Computed values

At the optB88-vdW//rev-vdW-DF2 level, the reaction Ni(CH2CHCH2)2(g) + H2(g) → Ni(s) + 2 CH3CHCH2(g) (remark: this method missed its lab check, putting depositions too far uphill) shows an electronic reaction energy of -1.66 eV, a reaction free energy with each gas at 1 bar (200 °C) of -1.73 eV, a reaction free energy with each gas at 1 bar (300 °C) of -1.79 eV and a reaction free energy with each gas at 1 bar (400 °C) of -1.83 eV.

At the rev-vdW-DF2 level, the reaction MoH2Cp2(g) + 2 SiH3N(CH3)2(g) → MoSi2(s) + 2 CpH(g) + 2 CH3NCH2(g) + 4 H2(g) (remark: this method missed its lab check, putting depositions too far uphill) shows an electronic reaction energy of 1.37 eV, a reaction free energy with each gas at 1 bar (200 °C) of -2.12 eV, a reaction free energy with each gas at 1 bar (300 °C) of -2.76 eV and a reaction free energy with each gas at 1 bar (400 °C) of -3.40 eV.

According to rev-vdW-DF2, the reaction TiCpCl3(g) + 7/2 SiH2Cl2(g) → TiSi2(s) + 3/2 SiCl2(g) + 5/2 C2H2(g) + 7 HCl(g) (remark: this method missed its lab check, putting depositions too far uphill) has an electronic reaction energy of 13.30 eV, a reaction free energy with each gas at 1 bar (200 °C) of 8.47 eV, a reaction free energy with each gas at 1 bar (300 °C) of 7.55 eV and a reaction free energy with each gas at 1 bar (400 °C) of 6.64 eV.

At the optB88-vdW//rev-vdW-DF2 level, the reaction CoCp(CO)2(g) + 2/3 Si3H8(g) → CoSi2(s) + CpH(g) + 2 CO(g) + 13/6 H2(g) (remark: this method missed its lab check, putting depositions too far uphill) shows an electronic reaction energy of 0.07 eV, a reaction free energy with each gas at 1 bar (200 °C) of -2.03 eV, a reaction free energy with each gas at 1 bar (300 °C) of -2.43 eV and a reaction free energy with each gas at 1 bar (400 °C) of -2.83 eV.

At the rev-vdW-DF2 level, the reaction 1/2 [Cu(iPr-amd)]2(g) + 2 Al(CH3)3(g) → CuAl(s) + Al(iPr-amd)(CH3)2(g) + 1/2 CH2CCH2(g) + 5/2 CH4(g) (iPr-amd: N,N'-diisopropylacetamidinate) (remark: this method missed its lab check, putting depositions too far uphill) shows an electronic reaction energy of -2.81 eV, a reaction free energy with each gas at 1 bar (200 °C) of -3.31 eV, a reaction free energy with each gas at 1 bar (300 °C) of -3.42 eV and a reaction free energy with each gas at 1 bar (400 °C) of -3.52 eV.

According to rev-vdW-DF2, the reaction Ir(CH2CHCH2)3(g) + 21/2 chd(g) → Ir(s) + 21/2 C6H6(g) + 9 CH4(g) (chd: 1,3-cyclohexadiene) (remark: this method missed its lab check, putting depositions too far uphill) has an electronic reaction energy of -12.74 eV, a reaction free energy with each gas at 1 bar (200 °C) of -18.00 eV, a reaction free energy with each gas at 1 bar (300 °C) of -18.98 eV and a reaction free energy with each gas at 1 bar (400 °C) of -19.96 eV.

At the rev-vdW-DF2 level, the reaction Al(CH3CH(CH2)CH3)3(g) + 1/3 [CuCl]3(g) → Cu(s) + Al(CH3CH(CH2)CH3)2Cl(g) + CH3C(CH2)CH3(g) + 1/2 H2(g) (remark: this method missed its lab check, putting depositions too far uphill) shows an electronic reaction energy of -0.74 eV, a reaction free energy with each gas at 1 bar (200 °C) of -1.71 eV, a reaction free energy with each gas at 1 bar (300 °C) of -1.88 eV and a reaction free energy with each gas at 1 bar (400 °C) of -2.06 eV.

At the optB88-vdW//rev-vdW-DF2 level, the reaction MoCp2Cl2(g) + 1/2 Si2H6(g) → Mo(s) + 2 CpH(g) + SiCl2(g) + 1/2 H2(g) (remark: this method missed its lab check, putting depositions too far uphill) shows an electronic reaction energy of 1.01 eV, a reaction free energy with each gas at 1 bar (200 °C) of -0.62 eV, a reaction free energy with each gas at 1 bar (300 °C) of -0.95 eV and a reaction free energy with each gas at 1 bar (400 °C) of -1.28 eV.

According to optB88-vdW//rev-vdW-DF2, W(s) growth from the gas-phase reactants W(CO)₆ + 3 O₂ with 6 CO₂ as the gaseous by-product (remark: this method missed its lab check, putting depositions too far uphill) has an electronic reaction energy of -13.91 eV, a reaction free energy with each gas at 1 bar (200 °C) of -14.59 eV, a reaction free energy with each gas at 1 bar (300 °C) of -14.75 eV and a reaction free energy with each gas at 1 bar (400 °C) of -14.92 eV.

At the RPBE//rev-vdW-DF2 level, the reaction Ti(CH3)2Cp2(g) + 11 AlH3(N(CH3)3)(g) → Al3Ti(s) + AlCp(g) + 7 AlH2(CH3)(g) + 11 N(CH3)3(g) + 9/2 H2(g) (remark: this method missed its lab check, putting depositions too far uphill) shows an electronic reaction energy of 0.91 eV, a reaction free energy with each gas at 1 bar (200 °C) of -8.04 eV, a reaction free energy with each gas at 1 bar (300 °C) of -9.84 eV and a reaction free energy with each gas at 1 bar (400 °C) of -11.62 eV.

At the optB88-vdW//rev-vdW-DF2 level, the reaction Co(tmeda)Cl2(g) + chd(g) → Co(s) + tmeda(g) + C6H6(g) + 2 HCl(g) (chd: 1,3-cyclohexadiene, tmeda: tetramethylethylenediamine) (remark: this method missed its lab check, putting depositions too far uphill) shows an electronic reaction energy of 0.66 eV, a reaction free energy with each gas at 1 bar (200 °C) of -0.86 eV, a reaction free energy with each gas at 1 bar (300 °C) of -1.11 eV and a reaction free energy with each gas at 1 bar (400 °C) of -1.37 eV.

According to rev-vdW-DF2, the reaction Ru(acac)3(g) + 2 CH3OH(g) → Ru(s) + Hacac(g) + 9/2 CH3CHO(g) + 3/2 CH2CO(g) (Hacac: acetylacetone (enol), acac: acetylacetonate) (remark: this method missed its lab check, putting depositions too far uphill) has an electronic reaction energy of 3.15 eV, a reaction free energy with each gas at 1 bar (200 °C) of -0.84 eV, a reaction free energy with each gas at 1 bar (300 °C) of -1.55 eV and a reaction free energy with each gas at 1 bar (400 °C) of -2.27 eV.

At the rev-vdW-DF2 level, the reaction Hf(N(CH3)2)4(g) + SiH2Cl2(g) → HfSi(s) + 4 CH3NCH2(g) + 2 H2(g) + 2 HCl(g) (remark: this method missed its lab check, putting depositions too far uphill) shows an electronic reaction energy of 6.46 eV, a reaction free energy with each gas at 1 bar (200 °C) of 1.89 eV, a reaction free energy with each gas at 1 bar (300 °C) of 1.08 eV and a reaction free energy with each gas at 1 bar (400 °C) of 0.27 eV.

At the RPBE//rev-vdW-DF2 level, 3 ZrI₄ + 2 SiCl₄ + 6 H₂ → ZrSi₂ + 2 ZrCl₄ + 12 HI (ZrSi₂ solid, all other species gaseous) (remark: this method missed its lab check, putting depositions too far uphill) shows an electronic reaction energy of 7.80 eV, a reaction free energy with each gas at 1 bar (200 °C) of 5.14 eV, a reaction free energy with each gas at 1 bar (300 °C) of 4.66 eV and a reaction free energy with each gas at 1 bar (400 °C) of 4.18 eV.

At the r2SCAN+rVV10//rev-vdW-DF2 level, the reaction ScCp3(g) + 5/4 SiH3Cl(g) → ScSi(s) + 3 CpH(g) + 1/4 SiHCl3(g) + 1/2 HCl(g) (remark: this method missed its lab check, putting depositions too far uphill) shows an electronic reaction energy of 2.03 eV, a reaction free energy with each gas at 1 bar (200 °C) of 0.98 eV, a reaction free energy with each gas at 1 bar (300 °C) of 0.74 eV and a reaction free energy with each gas at 1 bar (400 °C) of 0.52 eV.

According to optB88-vdW//rev-vdW-DF2, the reaction TaH3Cp2(g) + 4 SiH3Cl(g) → TaSi2(s) + 2 CpH(g) + 2 SiH2Cl2(g) + 9/2 H2(g) (remark: this method missed its lab check, putting depositions too far uphill) has an electronic reaction energy of -0.41 eV, a reaction free energy with each gas at 1 bar (200 °C) of -2.47 eV, a reaction free energy with each gas at 1 bar (300 °C) of -2.89 eV and a reaction free energy with each gas at 1 bar (400 °C) of -3.30 eV.

According to RPBE//rev-vdW-DF2, the reaction Rh(acac)(cod)(g) + 19 H2O(g) → Rh(s) + 8 CO2(g) + 5 CO(g) + 57/2 H2(g) (acac: acetylacetonate, cod: 1,5-cyclooctadiene) (remark: this method missed its lab check, putting depositions too far uphill) has an electronic reaction energy of 14.08 eV, a reaction free energy with each gas at 1 bar (200 °C) of -3.75 eV, a reaction free energy with each gas at 1 bar (300 °C) of -6.32 eV and a reaction free energy with each gas at 1 bar (400 °C) of -8.97 eV.

At the rev-vdW-DF2 level, the reaction 3 HfCpCl3(g) + 11/2 (CH3)2NNH2(g) → Hf3N4(s) + 3 CpH(g) + 11/2 CH3NCH2(g) + 3/2 H2(g) + 1/2 N2(g) + 9 HCl(g) + 1/2 NH3(g) (remark: this method missed its lab check, putting depositions too far uphill) shows an electronic reaction energy of 7.34 eV, a reaction free energy with each gas at 1 bar (200 °C) of -2.14 eV, a reaction free energy with each gas at 1 bar (300 °C) of -3.71 eV and a reaction free energy with each gas at 1 bar (400 °C) of -5.29 eV.

According to r2SCAN+rVV10//rev-vdW-DF2, the reaction Ni(s) + Zn(C2H5)2(g) → NiZn(s) + 3/2 C(s) + 5/2 CH4(g) (remark: this method missed its lab check, putting depositions too far uphill) has an electronic reaction energy of -2.99 eV, a reaction free energy with each gas at 1 bar (200 °C) of -3.74 eV, a reaction free energy with each gas at 1 bar (300 °C) of -3.87 eV and a reaction free energy with each gas at 1 bar (400 °C) of -4.01 eV.

At the RPBE//rev-vdW-DF2 level, Pt(CH₃)₂(CO)₂(g) + 2 H₂O(g) → Pt(s) + 4 CO(g) + 5 H₂(g) (remark: this method missed its lab check, putting depositions too far uphill) shows an electronic reaction energy of 4.74 eV, a reaction free energy with each gas at 1 bar (200 °C) of 0.14 eV, a reaction free energy with each gas at 1 bar (300 °C) of -0.59 eV and a reaction free energy with each gas at 1 bar (400 °C) of -1.33 eV.

At the r2SCAN+rVV10//rev-vdW-DF2 level, the reaction 2 Ni(acac)2(g) + 7 Al(C2H5)3(g) → Ni2Al3(s) + 4 Al(C2H5)2(acac)(g) + 13 C2H4(g) + 13/2 H2(g) (acac: acetylacetonate) (remark: this method missed its lab check, putting depositions too far uphill) shows an electronic reaction energy of 0.43 eV, a reaction free energy with each gas at 1 bar (200 °C) of -9.82 eV, a reaction free energy with each gas at 1 bar (300 °C) of -11.60 eV and a reaction free energy with each gas at 1 bar (400 °C) of -13.36 eV.

At the RPBE//rev-vdW-DF2 level, the reaction Ti(N(CH3)2)2Cl2(g) + 3/2 [AlI3]2(g) + 9/2 H2(g) → TiAl(s) + 2 AlCl(g) + HN(CH3)2(g) + CH3NCH2(g) + 9 HI(g) (remark: this method missed its lab check, putting depositions too far uphill) shows an electronic reaction energy of 13.33 eV, a reaction free energy with each gas at 1 bar (200 °C) of 8.54 eV, a reaction free energy with each gas at 1 bar (300 °C) of 7.64 eV and a reaction free energy with each gas at 1 bar (400 °C) of 6.76 eV.

According to RPBE//rev-vdW-DF2, the reaction 1/2 [NiCl2]2(g) + 6 SiH3Cl(g) → NiSi2(s) + 4 SiH2Cl2(g) + 5 H2(g) (remark: this method missed its lab check, putting depositions too far uphill) has an electronic reaction energy of -3.19 eV, a reaction free energy with each gas at 1 bar (200 °C) of -4.22 eV, a reaction free energy with each gas at 1 bar (300 °C) of -4.41 eV and a reaction free energy with each gas at 1 bar (400 °C) of -4.60 eV.

At the rev-vdW-DF2 level, the reaction Mo5Si3(s) + MoBr4(g) → 2 Mo3Si(s) + SiBr4(g) (remark: this method missed its lab check, putting depositions too far uphill) shows an electronic reaction energy of -1.40 eV, a reaction free energy with each gas at 1 bar (200 °C) of -1.19 eV, a reaction free energy with each gas at 1 bar (300 °C) of -1.15 eV and a reaction free energy with each gas at 1 bar (400 °C) of -1.11 eV.